Task: estimate the DFT (r2SCAN) result for lithium magnesium iron oxide (LiMgFeO3) in Imm2, no. 44 (+1.5% [001] uniaxial strain, lateral dimensions fixed).
Answer: net magnetization 0.00 μ_B/atom

Q: What does hybrid DFT (HSE06) give for calcium vanadium chromium fluoride (Ca2VCrF10) in P-1, no. 2 (external pressure of 6 GPa)?
A: The net magnetization is 0.36 μ_B/atom.

Q: What does PET-OMat-S (machine-learned potential) give for Ti2SnP in P63/mmc?
A: The volume is 18.1 Å^3/atom.

Q: What does rVV10 give for iron antimonide (Fe2Sb3) in R-3c, no. 167 (under biaxial strain of +0.75% in the (0001) plane) (remark: doubtful)?
A: The atomic orbital magnetic moment (most magnetic element) is 0.050 Bohr magnetons, the strain energy per atom is 0.987 meV per atom and the mean in-plane normal stress in the tension-positive convention is 0.962 GPa.

Q: What does PET-OMat-S (machine-learned potential) give for Pd4AuCuSn2 intermetallic in Pmmm, no. 47 (under biaxial strain of -4.5% in the (001) plane) (remark: without LO-TO splitting)?
A: The highest-frequency Γ mode without LO–TO splitting is 218 cm⁻¹.

Q: What does MACE-MPA-0 (machine-learned potential) give for Ta4TiNbFe2 in P4/mmm?
A: The volume is 16.2 Å^3/atom.

Task: estimate the DFT-PBEsol result for Ni3Al5 intermetallic in C2/m, no. 12 (under biaxial strain of +3% in the (001) plane).
Answer: volume 13.5 Å^3/atom

Task: estimate the BEEF-vdW result for La4PSTe2 in P2/m, no. 10 (remark: doubtful: it includes the strain energy of another functional's geometry).
Answer: ΔHf -1.79 eV/atom

Q: What does hybrid DFT (HSE06) give for Li2Na2O2S2Ti in C2/m, no. 12 (external pressure of 12 GPa)?
A: The theoretical bandgap energy is 0.92 eV.

Q: What does EAM (force field) give for Ti2CuAl2 intermetallic in R3m, no. 160 (-1% strain applied along the [0001] axis)?
A: The volume is 16.3 Å^3/atom.

Task: estimate the DFT-PBEsol result for titanium tin nitride (Ti3SnN) in Cmcm, no. 63.
Answer: compression modulus 151 GPa

Task: estimate the DFT (r2SCAN) result for indium gallium sulfide (InGaS3) in P6_1, no. 169 (under biaxial strain of -2% in the (0001) plane) (remark: doubtful: two programs disagree under PBEsol).
Answer: hole effective mass (harmonic mean over directions) 4.380 m_e

Task: estimate the PET-OMAD-S (machine-learned potential) result for Cd3Mg2STe4 in Cm, no. 8 (remark: without LO-TO splitting).
Answer: highest-frequency Γ mode without LO–TO splitting 326 cm⁻¹

Task: estimate the PET-OMAD-S+D3(BJ) (machine-learned potential) result for AuCaGeNaS4 in C2, no. 5 (remark: without LO-TO splitting).
Answer: highest-frequency Γ mode without LO–TO splitting 414 cm⁻¹

Task: estimate the rev-vdW-DF2 result for AsCoS3 in C2/m, no. 12 (with the lattice vectors of CoPS3).
Answer: electronic density of states near the Fermi level (within about 0.2 eV) 0.083 states/eV per atom

Task: estimate the DFT-PBEsol result for niobium molybdenum germanide (Nb2MoGe2) in P4/mbm, no. 127.
Answer: volume 15.9 Å^3/atom